First-principles data

rev-vdW-DF2 predicts that trigonal Zr3S2Se2Te2 (#156) (P3m1 ordered phase, 18% dissimilar pairs) (remark: doubtful: a label or description may not fit the structure that was computed) has a total energy with respect to the P3m1 configuration with 16% unlike-atom pairs of -19.79 meV per atom.